Simulation summary

We ran GGA-PBEsol on Ni at an interstitial site ($\mathrm{Ni_{i}}$) in wurtzite aluminium nitride (q = +1, 1 unpaired spin) (remark: sensitive to a small gap between the defect's levels) and found that its Ni–N bond-stretching force constant (2 nearest N neighbours) is 9.2 eV/Å², its k$_{stretch}$(Ni–N) for the 3rd nearest N is 8.8 eV/Å², its k$_{stretch}$(Ni–Al) for the nearest Al is 8.0 eV/Å², its radial force constant k$_r$ between Ni and each of the 2nd to 3rd closest neighbouring Al atoms is 5.7 eV/Å², its Ni–Al stretching force constant for the 4th to 5th nearest Al atoms is 6.4 eV/Å² and its bond-stretching force constant k between Ni and its 6th closest Al atom is 5.1 eV/Å².